First-principles data

Calculations on gaseous Fe(CO)3(py)⁻ (doublet, anion of: tricarbonyl(pyridine)iron) with B2GP-PLYP-D3(BJ)//ωB97X-D3(BJ) yield an E_elec(S = 3/2) − E_elec(S = 1/2) of 0.33 eV.